Calculations on Rh/Rh(111), single adatom at an A-type step with alternating Rh and Al edge atoms with transition-state theory on RPBE with PBEsol's prefactor (remark: the same calculation in r2SCAN+rVV10 missed its lab check on barriers; the added element's arrangement is assumed) yield a terrace diffusion hop rate per path at 25 °C of 6.4e+09 s⁻¹, a terrace diffusion hop rate per path at 100 °C of 2e+10 s⁻¹ and a terrace diffusion hop rate per path at 250 °C of 7.6e+10 s⁻¹.